1. V₂LiRbO₆ in C2/c: r²SCAN shifted to the HSE06 gap direct optical absorption onset E_onset at 1 μm⁻¹ 4.49 eV, calculated absorption onset relative to the band gap 0.10 eV, direct optical absorption onset E_onset at 10 μm⁻¹ 4.91 eV, direct-transition absorption coefficient α(589 nm) 0.00 per μm, maximum theoretical PV efficiency for a 0.5-micrometer-thick absorber (direct absorption only) 0.0 %
2. Ba3Sn2O7 in I4/mmm: GW (G0W0@r²SCAN) calculated smallest direct gap 4.30 eV, Z(VBM) 0.76, QP renormalization factor Z_CBM 0.83, calculated Eg^SOC 3.97 eV, calculated minimum vertical band gap in the presence of SOC 4.25 eV
3. Ru4RhPt4 in I4/mmm: r²SCAN imaginary part of the interband dielectric function at 3 eV 19, imaginary part of the interband dielectric function at 5 eV 4.9
4. Sc2ZrFe4Si4 in Immm: r²SCAN formation energy -0.58 eV atom⁻¹